Calculated properties

Ga2CaS2Te2 in C2, no. 5 / HSE / electron band mass: 0.52 m₀
Y2InCu3O6 in C2/m / MACE-MPA-0 (machine-learned potential) / polycrystalline shear wave velocity: 2.542 km s⁻¹ / θD from elastic constants: 342.2 K
K2RbCsBr4 in P2/m, no. 10 / r²SCAN / density ρ: 3.156 g/cm³ / nearest-neighbor distance averaged over all atoms: 3.372 Å / cell parameter a: 8.396 Å / lattice constant b: 4.838 Å / lattice constant c: 8.455 Å / interaxial angle β in the conventional cell: 109.3 °
AgYSe2 in P-421m, no. 113 / PBE0 / calculated E_gap: 2.54 eV
B6AsN5 in P31m, no. 157 / GLLB-SC / electron band mass: 0.41 m₀
CuSiSbS in R3m / B3PW91 / calculated direct gap Eg,dir: 2.103 eV
In5GaP4Sb2 in C222, +1% uniaxial strain along [010] / SG4 / V/N: 27.1 Å³/atom
CuNa5SbAs in R3m, no. 160 / r²SCAN (remark: without LO-TO splitting) / highest optical phonon frequency at Γ: 283 cm⁻¹
Ga3PdIr2 in P4/mmm, no. 123, +1.5% shear strain between [100] and [001] / MACE-MPA-0 (machine-learned potential) / strain energy: 0.476 meV per atom / shear component of the stress tensor: 0.705 GPa
RhPt in R-3m, no. 166 / vdW-DF-cx / ρλ perpendicular to the c-axis: 3.550 10⁻¹⁶ Ω m² / ρλ along the c-axis: 3.418 10⁻¹⁶ Ω m²
InCuPdHf in F-43m, no. 216 / WC / electronic DOS in a window of about ±0.2 eV centered on the Fermi energy: 0.383 states/eV per atom / ⟨vF⟩: 5.141 10⁵ m/s
Ir5Sr in P6/mmm, no. 191 / GGA-PBEsol / V/N: 17.5 Å³/atom
Si4GeSn3 in R3m, -2% biaxial strain in the (0001) plane / PET-OMAD-S (machine-learned potential) / V/N: 24.6 Å³/atom
δ-SnAu / r²SCAN / lowest zone-center optical phonon frequency (negative if imaginary): 48.96 cm⁻¹ / basal-plane ρe-ph at 300 K: 10.78 μΩ cm / c-axis electron-phonon resistivity at 300 K: 14.86 μΩ cm / electron-phonon coupling parameter: 0.541 / average distance an electron travels between collisions at 300 K: 9.765 nm [observed: resistivity = 11.1 μΩ cm (298 K), resistivity = 8 μΩ cm (298 K)]
In3Zr in I4/mmm, no. 139, +2.4% biaxial strain in the (001) plane, other dimensions held / HSE / electronic DOS in a window of about ±0.2 eV centered on the Fermi energy: 0.339 states/eV per atom / ⟨vF⟩: 7.051 10⁵ m/s / strain energy: 16.26 meV per atom / mean biaxial stress (tension positive): 4.620 GPa
SnHg2GeAs4 in I-4, no. 82 / SevenNet-0 (machine-learned potential) / heat of formation: 0.00 eV atom⁻¹